Computed values

At the r²SCAN level, Ti3Si (space group P6_3/mmc, #194) shows a total magnetic moment per atom of 0.0 μB/atom.